orthorhombic As4CaSr2 in Fdd2, no. 43, (010) surface plane | r2SCAN+rVV10 | N adsorption energy with the functional used in this calculation 0.72 eV